First-principles data

the reaction SiH2I* → SiH2* + I* on Si-terminated Mo5Si3(110); rev-vdW-DF2; d(Si–I) at the transition state for the bond being cleaved: 2.79 Å; magnitude of the imaginary vibrational wavenumber at the saddle point, slab kept rigid: 46 cm^-1; net Bader charge of the adsorbate at the transition state: -0.33 e; E_ZPE(TS) − E_ZPE(IS): -0.02 eV